First-principles data

- CFO on Rh(100): rev-vdW-DF2 shortest bond from adsorbate O to surface Rh 2.16 Å, shortest bond from adsorbate C to surface Rh 2.06 Å, O-C bond length within the adsorbate 1.33 Å, C-F bond length within the adsorbate 1.36 Å